Q: What does DD-r²SCANH give for an Au_Si center in ilmenite-type MgSiO₃ (Au doping level: 25%)?
A: The computed gap between filled and empty levels is 3.925 eV, the net spin moment of the cell is 1 μB and the largest spin moment on one atom is 0.417 μB.

Q: What does hybrid DFT (HSE06) give for Y3RuI3 [P21/m]?
A: The computed gap between filled and empty levels is 0.162 eV.

Task: estimate the DFT (r2SCAN) result for a Ba_K center in KGaH [C2/m, #12] (1 in every 24 substituted).
Answer: computed gap between filled and empty levels 0.000 eV

Q: What does hybrid DFT (HSE06) give for a V_Sb⁰ center (site 1 of 4) in Ga₅AlSb₆ [Pmm2, #25] (24-atom host supercell)?
A: The computed gap between filled and empty levels is 0.000 eV.